First-principles data

formula	method	remark	result
Rh substituting for W in free-standing monolayer 2H-WS2	hybrid DFT (HSE06)	a hybrid suits the metal reservoir poorly; a lower bound, as the guest's own compounds aren't counted; not checked against measurements	formation energy when neutral (W-rich, with Rh from fcc Rh) 3.72 eV; formation energy when neutral (S-rich, with Rh from fcc Rh) 0.98 eV
manganese substituting for tungsten next to one hydrogen adatom in free-standing monolayer 2H-WSe2	hybrid DFT (HSE06)	the same atoms are lower as another defect; a hybrid suits the metal reservoir poorly; a lower bound, as the guest's own compounds aren't counted; not checked against measurements	formation energy when neutral (W-rich, with Mn from α-Mn and H from H2 gas) 2.39 eV; formation energy when neutral (Se-rich, with Mn from α-Mn and H from H2 gas) 0.44 eV
Si_B in free-standing monolayer h-BN	hybrid DFT (HSE06)	depends on the cell's size; not checked against measurements	formation energy when neutral (from diamond-structure Si and α-B) 3.10 eV
O on S's site beside O on S's site in the same plane in free-standing monolayer 2H-MoS2	r2SCAN+rVV10	a lower bound, as the guest's own compounds aren't counted; not checked against measurements	formation energy when neutral (Mo-rich, with O from O2 gas) -5.43 eV; formation energy when neutral (S-rich, with O from O2 gas) -2.66 eV
interstitial vanadium inside the layer in free-standing monolayer 2H-MoSe2	r2SCAN+rVV10	not checked against measurements	formation energy when neutral (from bcc V) 2.62 eV
Y on Te's site in free-standing monolayer 2H-MoTe2	rev-vdW-DF2	not checked against measurements	formation energy when neutral (from hcp Y and solid Te) 1.04 eV